{"formula": "bulk GaAs (F-43m) in which 1.56% of the gallium sites are occupied by scandium (impurity density 3.4×10²⁰ cm⁻³)", "case": "neutral dopants arranged periodically, fixed undoped r2SCAN cell, without spin-orbit interaction", "xc": "LAK on r2SCAN geometries", "remark": "not checked against measurements", "L-valley energy relative to the conduction band minimum in the undoped host [eV]": 0.271, "shift of the L-point conduction band valley relative to E_C after doping [eV]": -0.010}